Simulation summary

FeCrVSi (F-43m, cubic), neutral Si antisite on the Cr site, calculated in a cell of 32 atoms; DFT (PBEsol); mean radial displacement of the defect's first coordination shell (positive outward): 0.056 Å; greatest distance moved by any host atom: 0.080 Å